Simulation summary

NbMoO5 (Amm2), at 2 GPa; SevenNet-0 (machine-learned potential); average volume per atom 14.0 Å^3/atom